SevenNet-l3i5+D3(BJ) (machine-learned potential) run on Be2Cd3Se4Te (Imm2) finished: atomic volume = 23.8 A^3/atom
DFT-PBEsol run on FePt6Zn (P4/mmm) finished: atomic volume = 14.4 A^3/atom
DFT-r2SCAN run on Au3Co3Sn2 (P-4m2) (remark: doubtful) finished: atomic volume = 16.5 A^3/atom
DFT-PBEsol run on GdPdBi (F-43m) finished: atomic volume = 24.7 A^3/atom